Computed values

- GaN, Se incorporated on the N sublattice (Se_N), net charge +1 e: r²SCAN (remark: such values missed their lab check) initial-state N 1s core-level binding-energy shift relative to the perfect crystal, averaged over 3 atoms 3.2 Å from the defect center 0.40 eV, initial-state N 1s core-level binding-energy shift relative to the perfect crystal, averaged over 9 atoms 3.3 Å from the defect center 0.46 eV